Compound, Space group, Case, Theory, Remark, Result
Ti5Mo, Cmmm, on the lattice of V5Mo, OFR2, -, average DOS within approximately ±0.2 eV of the Fermi level 1.380 states/eV per atom
ordered Sn₀.₃₇₅Si₀.₁₂₅Ge₀.₅, "Cm, No. 8", -3% uniaxial strain along [001], r2SCAN+SOC, -, average DOS within approximately ±0.2 eV of the Fermi level 0.068 states/eV per atom
GeHf₂SiSb₂, "P-4m2, No. 115", -, DFT-PBEsol, -, average DOS within approximately ±0.2 eV of the Fermi level 0.329 states/eV per atom; Voigt–Reuss–Hill shear modulus 87.48 GPa; E_Hill 209.7 GPa; stiffness matrix element C11 198.7 GPa; stiffness matrix element C12 74.34 GPa; stiffness matrix element C13 66.67 GPa
VAu intermetallic, "P4/nmm, No. 129", -, HISS, doubtful: the cell isn't fully relaxed, average DOS within approximately ±0.2 eV of the Fermi level 0.352 states/eV per atom; spin polarization around the Fermi energy 20.26 %; largest atomic spin magnetic moment 2.460 μB
CuPdAg₄ intermetallic, "Pmmm, No. 47", -, vdW-DF3-opt1, doubtful, average DOS within approximately ±0.2 eV of the Fermi level 0.261 states/eV per atom
C40 NbSi2, P6422, -, rSCAN, -, average DOS within approximately ±0.2 eV of the Fermi level 0.351 states/eV per atom
Ni₃AuIn₄ intermetallic, "Im-3m, No. 229", -, PBEsol+SOC, -, average DOS within approximately ±0.2 eV of the Fermi level 0.392 states/eV per atom
BaNa₂Y intermetallic, "P4/mmm, No. 123", on the lattice of BaCa2Y, HSE03, -, average DOS within approximately ±0.2 eV of the Fermi level 1.497 states/eV per atom; average Fermi velocity 2.027 10⁵ m/s
nickel telluride Ni₂Te, "Cmcm, No. 63", -, HSEsol, -, average DOS within approximately ±0.2 eV of the Fermi level 0.561 states/eV per atom
cadmium iron silicide Cd₂Fe₃Si, "R-3m, No. 166", +2.4% biaxial strain in the (0001) plane, mBEEF, -, average DOS within approximately ±0.2 eV of the Fermi level 0.447 states/eV per atom; spin polarization around the Fermi energy -33.90 %; largest atomic spin magnetic moment 2.618 μB; mean in-plane normal stress in the tension-positive convention 4.664 GPa
copper tin chloride CuSnCl₆, "R-3, No. 148", -, DFT-PBEsol, -, average DOS within approximately ±0.2 eV of the Fermi level 0.617 states/eV per atom; spin polarization around the Fermi energy -94.45 %; largest atomic spin magnetic moment 0.483 μB
ordered GeS₀.₅Se₁.₅, "Pm, No. 6", -, rVV10, -, average DOS within approximately ±0.2 eV of the Fermi level 0.352 states/eV per atom; Voigt–Reuss–Hill shear modulus 15.66 GPa; E_Hill 41.15 GPa; ν_VRH 0.314
barium copper arsenide BaCuAs₂, "Cmcm, No. 63", "-1.5% biaxial strain in the (001) plane, other dimensions held", HSE12, -, average DOS within approximately ±0.2 eV of the Fermi level 0.202 states/eV per atom
Zr₃C₂N, "I4/mmm, No. 139", -, optB86b-vdW, -, average DOS within approximately ±0.2 eV of the Fermi level 0.229 states/eV per atom
RePd₈ intermetallic, "I4/mmm, No. 139", -, HSEsol, -, average DOS within approximately ±0.2 eV of the Fermi level 0.539 states/eV per atom
ScLu₃Zr₂ intermetallic, "P-62m, No. 189", -, MS-B86bl, -, average DOS within approximately ±0.2 eV of the Fermi level 1.408 states/eV per atom